Calculated properties

TaB(010) covered by LaRh(010) by r2SCAN+rVV10 → ideal work of separation (W$_{sep}$) 3.12 J m⁻², shortest interfacial contact distance 2.26 angstrom, contact potential difference -1.54 eV
cubic CdSe(110) covered by Te(10$\bar{1}$0) by r2SCAN+rVV10 → ideal work of separation (W$_{sep}$) 0.428 J m⁻², shortest interfacial contact distance 3.18 angstrom, interfacial dipole shift -0.647 eV
MgTe(11$\bar{2}$0) covered by tetragonal PbTiO$_{3}$(100) by r2SCAN+rVV10 → ideal work of separation (W$_{sep}$) 0.818 J m⁻², shortest interfacial contact distance 2.06 angstrom, interfacial dipole shift -1.73 eV
CuGaO$_{2}$(01$\bar{1}$2) covered by Ba$_{3}$TiS$_{5}$(001) by r2SCAN+rVV10 → ideal work of separation (W$_{sep}$) 0.878 J m⁻², shortest interfacial contact distance 2.31 angstrom, interfacial dipole shift -0.621 eV
hexagonal NbN(10$\bar{1}$0) covered by Li(110) by r2SCAN+rVV10 → ideal work of separation (W$_{sep}$) 2.20 J m⁻², shortest interfacial contact distance 2.15 angstrom, contact potential difference -2.37 eV
Pnma Pt2Ge3(100) on Fm-3m Ir(111) by r2SCAN+rVV10 → ideal work of separation (W$_{sep}$) 3.49 J m⁻², shortest interfacial contact distance 2.39 angstrom, contact potential difference -0.855 eV
Fm-3m GdSb(100) on P42/mnm CoGa3(001) by r2SCAN+rVV10 → ideal work of separation (W$_{sep}$) 1.88 J m⁻², shortest interfacial contact distance 2.58 angstrom, contact potential difference -0.573 eV
TmAu(111) covered by Ag(111) by r2SCAN+rVV10 → ideal work of separation (W$_{sep}$) 2.10 J m⁻², shortest interfacial contact distance 2.80 angstrom, contact potential difference 0.830 eV
IrSi(101) covered by hexagonal Co(0001) by r2SCAN+rVV10 → ideal work of separation (W$_{sep}$) 4.16 J m⁻², shortest interfacial contact distance 2.18 angstrom, contact potential difference -0.239 eV
KTbS$_{2}$(10$\bar{1}$1) covered by cubic ZnS(110) by r2SCAN+rVV10 → ideal work of separation (W$_{sep}$) 0.269 J m⁻², shortest interfacial contact distance 2.35 angstrom, interfacial dipole shift 1.50 eV
TiSi(001) covered by Sm(0001) by r2SCAN+rVV10 → ideal work of separation (W$_{sep}$) 2.94 J m⁻², shortest interfacial contact distance 2.92 angstrom, contact potential difference -0.668 eV
I4/mmm MoSi2(001) on R-3m AgScO2(01-12) by r2SCAN+rVV10 (remark: this method failed a lab check: work of separation) → ideal work of separation (W$_{sep}$) 1.99 J m⁻²